Calculated properties

transition-state theory on ωB97M-V//r2SCAN+rVV10 run on amorphous Al2O3 with 7.2 OH per nm², MoO2Cl2 adsorbed on a full inhibitor layer of pinacolborane (bound by HBpin + H* → BC6H12O2* + H2; 2.7 per nm²), 1.11 nm² cell, gas at 10 Pa (remark: not checked against measurements; one patch of a glass that a learned potential made; the slab has a lower form; with estimated vibrations) finished: log10 of the equilibrium fractional coverage by the intact molecule at 400 °C, ignoring reactions = -8.4
optB88-vdW//r2SCAN+rVV10 run on bare Cu(111) slab, reaction [C4H9S]* + Co(CO)3(NO) → [C4H9S]Co(CO)2(NO)* + CO at a full inhibitor layer of butanethiol (bound by BuSH → C4H9S* + ½ H2; 6.1 per nm²), simulation cell cross-section 1.48 nm² (remark: not checked against measurements; from a constrained structure, not a true saddle) finished: transition-state energy referenced to the reactants at infinite separation = 3.45 eV, activation barrier relative to the adsorbed state = 3.90 eV
transition-state theory on r2SCAN+rVV10 run on bare W(110), tetrakis(dimethylamido)hafnium adsorbed on a full inhibitor layer of butyltrihydroxysilane (bound by Si(nBu)(OH)3 → SiC4H11O3* + ½ H2; 5.4 per nm²), 1.48 nm² cell, gas at 10 Pa (remark: not checked against measurements; with estimated vibrations) finished: log10 of the equilibrium fractional coverage by the intact molecule at 250 °C, ignoring reactions = -10.5
r2SCAN+rVV10 run on TiN(111) fully covered by NH groups sitting where the next N atoms would be, tricarbonyl(2,3-dimethylbutadiene)ruthenium adsorbed, simulation cell cross-section 0.93 nm² finished: closest O···H contact, O of the molecule to H of the surface = 2.28 Å, total Bader charge of the adsorbed molecule = -0.03 e
r2SCAN+rVV10 run on amorphous SiO2 with 4.1×10¹⁴ OH/cm², reaction O-H* + TiBr4 → O-TiBr3* + HBr at a full inhibitor layer of (dimethylamino)trimethylsilane (bound by SiMe3(NMe2) + H* → SiC3H9* + C2H7N; 2.8 per nm²), less one molecule per cell,, simulation cell cross-section 1.45 nm² (remark: one patch of a glass that a learned potential made; the slab has a lower form) finished: Bader atomic charge of the O atom taking part in the reaction, at the transition state = -1.42 e, Bader atomic charge of the H atom taking part in the reaction, at the transition state = 0.42 e, Bader atomic charge of the Ti atom taking part in the reaction, at the transition state = 1.98 e, Bader atomic charge of the Br atom taking part in the reaction, at the transition state = -0.45 e
rev-vdW-DF2//r2SCAN+rVV10 run on aminated monoclinic HfO2(001), with 3.8 bridging NH2 and 3.8 bridging OH per nm², reaction MoF6 → MoF5* + F*, 1.06 nm² cell (remark: r2SCAN+rVV10 missed its lab check on barriers; other bonds change too; the slab has a lower form) finished: transition-state energy referenced to the reactants at infinite separation = -0.67 eV
rev-vdW-DF2//r2SCAN+rVV10 run on amorphous WO3 with 4.1 OH/nm² (model of the native oxide on W), MoO2Cl2 adsorbed on a full inhibitor layer of butylphosphonic acid (bound by BuPO3H2 + OH* → PC4H10O3* + H2O; 1.4 per nm²), simulation cell cross-section 1.46 nm² (remark: not checked against measurements; includes a rearrangement of the surface; one patch of a glass that a learned potential made) finished: energy of molecular adsorption, with negative values meaning bound = -0.58 eV
transition-state theory on rev-vdW-DF2//r2SCAN+rVV10 run on bare Mo(110), reaction Ru(tmm)(CO)3 → Ru(tmm)(CO)3* (between the inhibitors; Ru(tmm)(CO)3 = tricarbonyl(trimethylenemethane)ruthenium) at a full inhibitor layer of (dimethylamino)trimethylsilane (bound by SiMe3(NMe2) → SiC5H14N* + ½ H2; 2.0 per nm²), 1.54 nm² cell, gas at 10 Pa (remark: not checked against measurements; from a constrained structure, not a true saddle; its electronic state is in doubt; the inhibitors move aside, over an unknown barrier; the top may be a constrained point on the way into the layer; with estimated vibrations) finished: base-10 logarithm of the per-site net rate in s⁻¹ at 150 °C, assuming no competing reactions = -6.2, base-10 logarithm of the per-site net rate in s⁻¹ at 250 °C, assuming no competing reactions = -5.5, base-10 logarithm of the per-site net rate in s⁻¹ at 350 °C, assuming no competing reactions = -5.0
transition-state theory on rev-vdW-DF2//r2SCAN+rVV10 run on bare Ru(0001) slab, reaction [C5H14NSi]* + TiBr4 → Br* + [C5H14NSi]TiBr3* at a full inhibitor layer of (dimethylamino)trimethylsilane (bound by SiMe3(NMe2) → SiC5H14N* + ½ H2; 1.9 per nm²), 1.57 nm² slab cell, gas phase at 10 Pa (remark: not checked against measurements; from a constrained structure, not a true saddle; the adsorbed precursor is ionized, so this holds only at about one per cell; the rate leaves out the wait in a deeper state, so may be far too fast; the top may be a constrained point on the way into the layer; with estimated vibrations) finished: log10(k/s⁻¹) from the adsorbed state at 400 °C = 11.2
transition-state theory on rev-vdW-DF2//r2SCAN+rVV10 run on germanium (100) surface, 2×1 dimer reconstruction, with one hydrogen atom on each dimer atom, reaction Ge-H* + MoCl5 → Ge-MoCl4* + HCl, 1.28 nm² slab cell, gas phase at 10 Pa (remark: this method missed its lab check on sticking probabilities; an electron probably moves on adsorption) finished: Arrhenius activation energy of the reaction from the adsorbed state at 250 °C = 0.48 eV, log10(k/s⁻¹) from the adsorbed state at 250 °C = 8.6
transition-state theory on optB88-vdW//r2SCAN+rVV10 run on OH-terminated amorphous TiO2 (4.1 OH per nm²) carrying O-Ru(C5H5)* formed via O-H* + RuCp2 → O-Ru(C5H5)* + CpH, H2 adsorbed, 1.46 nm² slab cell, gas phase at 10 Pa (remark: not checked against measurements; includes a rearrangement of the surface; one patch of a glass that a learned potential made) finished: log10 of the equilibrium fractional coverage by the intact molecule at 250 °C, ignoring reactions = -8.1
transition-state theory on ωB97M-V//r2SCAN+rVV10 run on Si(100)-(2×1), with one H on each dimer atom, reaction Si-H* + Hf(OiPr)4 → Si-OiPr* + HfH(OiPr)3 (Hf(OiPr)4 = tetraisopropoxohafnium), 2.36 nm² cell, gas at 10 Pa (remark: r2SCAN+rVV10 missed its lab check on sticking probabilities) finished: Arrhenius activation energy of the reaction from the adsorbed state at 250 °C = 0.99 eV, log10(k/s⁻¹) from the adsorbed state at 250 °C = 2.3, log10 of the reverse rate constant in s⁻¹ at 250 °C = 5.3, log10 of the reaction probability at 250 °C = -9.2